Simulation summary

HSE06 ΔSCF on r2SCAN+rVV10 geometries gives a surface Al atom (bonded to 5 O, and to F of the adsorbate; 2.0 Å below the adsorbate-free surface's top heavy atom) beside intact adsorbed SiMe3F on amorphous Al2O3 with 7.2 OH groups/nm² (0.90 nm⁻² coverage) (remark: its lab check passed, but had no case like this; one small patch, and a learned potential made the glass; the surface is metastable, as it has a lower form) a ΔEB(Al 2p3/2) relative to the substrate line of 0.94 eV.
DFT (PBEsol) gives an ordered alloy formed by replacing 1 out of every 8 Al atoms with In in AlN in P6_3mc (wurtzite, charge-neutral Al7InN8 supercell, space group P3m1, uniaxial tension along [0001], other stress components relaxed) a Cauchy stress at 1% tensile strain of 3.05 GPa, a Cauchy stress at 2.5% tensile strain of 7.81 GPa, a Cauchy stress at 5% tensile strain of 15.7 GPa, a Cauchy stress at 7.5% tensile strain of 23.2 GPa, a Cauchy stress at 10% tensile strain of 29.7 GPa and a Cauchy stress at 12.5% tensile strain of 34.5 GPa.
r2SCAN+rVV10 predicts that Y in place of Hf at the 180° domain wall on (110) in polar orthorhombic (Pca21) HfO2 (with the tetragonal pattern reversed and the polar layers in register, charge -1, defect at (0, 0, 0) of the non-polar parent's cell, one defect per 73 Å² of wall, wall moving with oxygen crossing the cation plane) (remark: not checked against measurements; depends on the cell's width; uncorrected for its images' field, which can attract the wall) has an overall energy barrier for the domain wall to pass the defect, easier direction of 0.319 eV and an overall DW propagation barrier across the defect site (harder direction) of 0.368 eV.
transition-state theory with Eckart tunneling on ωB97M-V//ωB97X-D3(BJ) predicts that the vapor-phase oxidative addition (OA) step RhCl(PF3)2 + H2O → RhH(OH)Cl(PF3)2 (remark: this method missed its lab check on rates; may be far slower at low pressure) has a log₁₀[k∞(100 °C)/(cm³ molec⁻¹ s⁻¹)] of -24.1, a log₁₀[k∞(200 °C)/(cm³ molec⁻¹ s⁻¹)] of -21.9, a log₁₀[k∞(300 °C)/(cm³ molec⁻¹ s⁻¹)] of -20.4 and a log₁₀[k∞(400 °C)/(cm³ molec⁻¹ s⁻¹)] of -19.3.
r2SCAN meta-GGA predicts that an O vacancy occupied by two H in amorphous In-Ga-Zn oxide with In:Ga:Zn = 5:1:6 (site-averaged, EF at the CBM, relative to ½O2 and ½H2) (remark: a learned potential made the glass; not checked against measurements) has an E_form, charge state +2 of 1.63 eV.
HSE06 ΔSCF on r2SCAN+rVV10 geometries predicts that an F atom (bonded to Si of the surface; one of 2 alike) of reacted XeF2 (split into Xe (with no bond to the surface) and 2 × F (on Si)) on Si(100)-(2×1), with one F on each dimer atom (coverage 0.85 per nm²) (remark: its lab check passed, but had no case like this; other products may be lower) has a F 1s core ionization energy (relative to the vacuum level of the surface with no adsorbate, calibrated using one experimental peak) of 692.07 eV.
r2SCAN+rVV10 gives one Ne atom on free-standing monolayer h-BN with a triangular nine-atom hole (six B and three N) whose 9 rim atoms each carry one H (at the top of the permeation barrier) a highest harmonic normal-mode frequency of the guest with all host atoms fixed of 148 cm^-1.
r2SCAN-D4//ωB97X-D3(BJ) predicts that gaseous CHBrI (name: bromoiodomethyl radical) (remark: not checked against measurements) has a vertical IP of 8.04 eV, an electron affinity (vertical) of 0.56 eV, an adiabatic electron affinity (AEA) of 1.68 eV and an anion vertical detachment energy of 2.52 eV.
RPA@PBEsol//r2SCAN+rVV10 gives SiCl4 on a Ge(100)-(2×1) slab whose dimer atoms each carry one Cl (not dissociated, surface concentration 0.78E14 cm-2) (remark: not checked against measurements) a ΔE_ads (negative means binding) of -0.23 eV.
DFT (PBEsol) gives the Σ9 (114)[1-10] symmetric tilt grain boundary in bcc Mo (loaded normal to the GB at 0 K, lateral dimensions fixed, 36-site bicrystal, minimum width 4.5 Å, GB spacing 14 Å, 450 eV cutoff, strain relative to the clean bicrystal length, tension positive) an axial stress at an applied strain of 0% of 0.2 GPa, an axial stress at an applied strain of 3% of 10.2 GPa, an axial stress at an applied strain of 6% of 18.5 GPa, an axial stress at an applied strain of 9% of 24.8 GPa, an axial stress at an applied strain of 12% of 29.0 GPa and an axial stress at an applied strain of 13.5% of 29.6 GPa.
ωB97M-V/SMD//B3LYP-D4 predicts that the aqueous reaction H2O2 + Ti(OH)3(OTiF(OH)2) → TiF(OH)2(OOH) + Ti(OH)4 (undissociated molecules at 1 mol/L in pure water, no explicit solvent) (remark: checked against only a few measurements) has a reaction free energy at 25 °C of 6.6 kJ mol⁻¹ and an electronic energy of reaction of 22.5 kJ mol⁻¹.
B3LYP-D4/C-PCM predicts that the first intermediate in the aqueous cleavage of the Si-O bond of SiF3-OB(OH)2 (a cluster model of borosilicate glass) by HF (3 further explicit waters, etchant at 1 mol/L, associative path; at this point: adduct) has an internuclear distance of the scissile Si–O bond to the leaving group of 1.649 Å.